Calculated properties

| crystal | system | functional | remark | surface-modification-induced change in vacuum level relative to the electrostatic potential at the slab center [eV] |
|---|---|---|---|---|
| initially bare tetragonal SrTiO3(001), SrO-ended, after adsorbing 7.4 HBr per nm² | 1.21 nm² cell | HSE06//r2SCAN+rVV10 | a rebuilt layer, which a real surface needn't reach | 3.94 |
| hydroxylated monoclinic ZrO2 (001) surface with 7.5 bridging OH/nm², after uptake of 7.5 HCl/nm² | simulation cell with a 1.07 nm² cross-section parallel to the surface | r2SCAN+rVV10 | a rebuilt layer, which a real surface needn't reach | 1.25 |
| H-terminated Ge(111) (one H per top Ge atom) with 7.2 H per nm² replaced by Br | simulation cell with a 1.25 nm² cross-section parallel to the surface | RPBE//r2SCAN+rVV10 | r2SCAN+rVV10 missed its lab check on level shifts | 1.15 |
| Si(111), with one OH on each top Si atom, after replacing 7.8 OH per nm² by Cl | 1.15 nm² cell | RPBE//r2SCAN+rVV10 | r2SCAN+rVV10 missed its lab check on level shifts | 1.41 |
| GaN(10-10), with one OH on each top Ga and one H on each top N, after replacing 2.0 OH per nm² by F | 0.99 nm² cell | RPBE//r2SCAN+rVV10 | - | 0.45 |
| 4H-polytype SiC(000-1) with a single H on each top C atom, after it has adsorbed 4.1 HCl per nm² | simulation cell with a 0.98 nm² cross-section parallel to the surface | HSE06//r2SCAN+rVV10 | a rebuilt layer, which a real surface needn't reach; on the hexagonally stacked one of this polytype's two terraces; r2SCAN+rVV10 missed its lab check on level shifts | 1.40 |
| initially bare anatase TiO2(001), after replacing 10.9 O per nm² by S | 1.28 nm² cell | rev-vdW-DF2//r2SCAN+rVV10 | a rebuilt layer, which a real surface needn't reach; the starting surface has a lower form | 1.14 |
| fluorinated MgO(111) with 13.1 bridging F per nm² and 1.1 adsorbed HF per nm² | simulation cell with a 0.92 nm² cross-section parallel to the surface | rev-vdW-DF2//r2SCAN+rVV10 | - | 0.80 |